Calculated properties

GGA-PBEsol run on CaAg2 (space group Imma) (remark: not checked against measurements) finished: G/A (ballistic) across (111) = 0.538 ×10¹⁵ S/m², ballistic conductance per area, mean over all planes = 0.502 ×10¹⁵ S/m²
GGA-PBEsol run on TiRuP (space group P-62m) (remark: not checked against measurements; the lattice has imaginary phonons at 295 K in one or more functionals) finished: G/A (ballistic) across (0001) = 0.821 ×10¹⁵ S/m², G/A (ballistic) across (10-10) = 0.330 ×10¹⁵ S/m², G/A (ballistic) across (11-20) = 0.330 ×10¹⁵ S/m², G/A (ballistic) across (10-11) = 0.713 ×10¹⁵ S/m², ballistic conductance per area, mean over all planes = 0.536 ×10¹⁵ S/m²
RPBE run on HfOsP (space group P-62m) (remark: not checked against measurements; the lattice has imaginary phonons at 295 K in one or more functionals) finished: G/A (ballistic) across (0001) = 0.734 ×10¹⁵ S/m², G/A (ballistic) across (10-10) = 0.278 ×10¹⁵ S/m², G/A (ballistic) across (11-20) = 0.276 ×10¹⁵ S/m², G/A (ballistic) across (10-11) = 0.628 ×10¹⁵ S/m², ballistic conductance per area, mean over all planes = 0.469 ×10¹⁵ S/m²
HSE run on Lu2Ni2In (space group Cmmm), a < b setting (remark: not checked against measurements) finished: G/A (ballistic) across (111) = 0.677 ×10¹⁵ S/m², ballistic conductance per area, mean over all planes = 0.569 ×10¹⁵ S/m²